{"formula": "hexagonal ordered HfSb0.25As0.25P0.5(11-20)", "sg": "P-6m2, no. 187", "case": "5.6 Å slab", "xc": "rev-vdW-DF2", "remark": "doubtful: it includes the strain energy of another functional's geometry", "E_surf [J m-2]": 1.8}
{"formula": "tetragonal ScTiO(110)", "sg": "P4/nmm, no. 129", "case": "4.4 Å slab", "xc": "PBEsol", "E_surf [J m-2]": 1.4}
{"formula": "tetragonal Y4CSn2(100)", "sg": "I4/mmm, no. 139", "case": "11.8 Å slab", "xc": "r²SCAN+rVV10", "E_surf [J m-2]": 1.4}
{"formula": "bcc vanadium metal(001)", "case": "8.9 Å slab", "xc": "r²SCAN+rVV10", "remark": "doubtful: it includes the strain energy of another functional's geometry", "E_surf [J m-2]": 2.8, "measured": "V (bcc, Im-3m): mean surface energy 2.5 J/m²"}
{"formula": "tetragonal LaSc5Zn4(110)", "sg": "P4/mmm, no. 123", "case": "9.4 Å slab", "xc": "PBEsol", "E_surf [J m-2]": 1.3}
{"formula": "rhombohedral BaIrIn2(11-20)", "sg": "R3m, no. 160", "case": "9.3 Å slab", "xc": "PBEsol", "E_surf [J m-2]": 0.8}
{"formula": "tetragonal TiNiGe2(100)", "sg": "P4/nmm, no. 129", "case": "3.7 Å slab", "xc": "HSE06", "remark": "doubtful: it includes the strain energy of another functional's geometry", "E_surf [J m-2]": 1.3}
{"formula": "orthorhombic elemental selenium(001)", "sg": "Cmcm, no. 63", "case": "11.3 Å slab", "xc": "PBEsol", "E_surf [J m-2]": 0.2, "measured": "Se (P3121): mean surface energy 0.291 J/m² (sessile drop)"}
{"formula": "monoclinic ordered Mg0.4Cd0.6S0.4Se0.6(010)", "sg": "Cm, no. 8", "case": "6.3 Å slab", "xc": "r²SCAN+SOC", "remark": "doubtful: it includes the strain energy of another functional's geometry", "E_surf [J m-2]": 0.5}
{"formula": "trigonal Nb4W3Mo2(10-10)", "sg": "P-3m1, no. 164", "case": "7.8 Å slab", "xc": "SevenNet-l3i5 (machine-learned potential)", "E_surf [J m-2]": 3.0}
{"formula": "tetragonal RuCo2CuAl4(100)", "sg": "I4/mmm, no. 139", "case": "9.8 Å slab", "xc": "PBEsol", "E_surf [J m-2]": 2.3}
{"formula": "tetragonal Zr5Ru4Ni(110)", "sg": "P4/mmm, no. 123", "case": "4.5 Å slab", "xc": "PBEsol", "E_surf [J m-2]": 2.0}
{"formula": "tetragonal MgCoB(101)", "sg": "P4/nmm, no. 129", "case": "11.9 Å slab", "xc": "PBEsol", "E_surf [J m-2]": 2.2}
{"formula": "tetragonal Ca2BeN2(100)", "sg": "I4/mmm, no. 139", "case": "5.3 Å slab", "xc": "PET-MAD-S 1.6 (machine-learned potential)", "E_surf [J m-2]": 1.8}
{"formula": "tetragonal Hf5Ru4Ni(110)", "sg": "P4/mmm, no. 123", "case": "6.8 Å slab", "xc": "r²SCAN", "E_surf [J m-2]": 2.3}
{"formula": "monoclinic Tl2HgBr4(110)", "sg": "C2/m, no. 12", "case": "8.4 Å slab", "xc": "HSE06", "E_surf [J m-2]": 0.1}
{"formula": "tetragonal Y4CS3(100)", "sg": "I4/mmm, no. 139", "case": "5.4 Å slab", "xc": "PBEsol", "E_surf [J m-2]": 0.7}
{"formula": "tetragonal TiNiAl2(110)", "sg": "P4/mmm, no. 123", "case": "6.0 Å slab", "xc": "PBEsol", "E_surf [J m-2]": 2.0}
{"formula": "cubic MgPd2Ga(110)", "sg": "Fm-3m, no. 225", "case": "8.7 Å slab", "xc": "r²SCAN", "E_surf [J m-2]": 1.1}
{"formula": "Li2HCl", "sg": "R-3m", "case": "(11-20) surface, 15.0 Å film", "xc": "PET-OMat-S+D3(BJ) (machine-learned potential)", "E_surf [J m-2]": 0.5}
{"formula": "rhombohedral TiMoC(11-20)", "sg": "R3m, no. 160", "case": "7.5 Å slab", "xc": "PET-OMat-S (machine-learned potential)", "E_surf [J m-2]": 3.0}
{"formula": "trigonal Rh2In2Sn(10-10)", "sg": "P-3m1, no. 164", "case": "7.7 Å slab", "xc": "r²SCAN+SOC", "remark": "doubtful: it includes the strain energy of another functional's geometry", "E_surf [J m-2]": 1.4}
{"formula": "tetragonal Rh8Cu(110)", "sg": "I4/mmm, no. 139", "case": "11.3 Å slab", "xc": "BLYP", "remark": "doubtful: it includes the strain energy of another functional's geometry", "E_surf [J m-2]": 1.7}
{"formula": "orthorhombic ReFeP(010)", "sg": "Pnma, no. 62", "case": "3.7 Å slab", "xc": "TM", "remark": "doubtful: it includes the strain energy of another functional's geometry", "E_surf [J m-2]": 2.8}
{"formula": "tetragonal Sr2YCu3O6(101)", "sg": "P4/mmm, no. 123", "case": "10.7 Å slab", "xc": "BEEF-vdW", "remark": "doubtful: it includes the strain energy of another functional's geometry", "E_surf [J m-2]": 0.8}
{"formula": "ScAuCuGa", "sg": "F-43m", "case": "(110) surface, 6.7 Å film", "xc": "r²SCAN+SOC", "remark": "doubtful: it includes the strain energy of another functional's geometry", "E_surf [J m-2]": 1.3}
{"formula": "LaGa4Al", "sg": "Cmcm", "case": "(110) surface, 12.9 Å film", "xc": "SevenNet-0 (machine-learned potential)", "E_surf [J m-2]": 0.6}
{"formula": "ZrTiFe2", "sg": "P4/mmm", "case": "(110) surface, 8.5 Å film", "xc": "EAM (force field)", "E_surf [J m-2]": 2.1}
{"formula": "Sc6IrSb2", "sg": "P-62m", "case": "(10-10) surface, 13.2 Å film", "xc": "PBEsol", "E_surf [J m-2]": 1.1}
{"formula": "cubic RhZnSb(110)", "sg": "F-43m, no. 216", "case": "12.8 Å slab", "xc": "LDA", "remark": "doubtful: it includes the strain energy of another functional's geometry", "E_surf [J m-2]": 1.2}
{"formula": "hexagonal Mg3Ir2PtIn3(10-10)", "sg": "P-62m, no. 189", "case": "19.7 Å slab", "xc": "r²SCAN", "E_surf [J m-2]": 1.2}
{"formula": "monoclinic Pt3S2Se2Te2(010)", "sg": "C2/m, no. 12", "case": "7.7 Å slab", "xc": "PET-MAD-S 1.6 (machine-learned potential)", "E_surf [J m-2]": 1.0}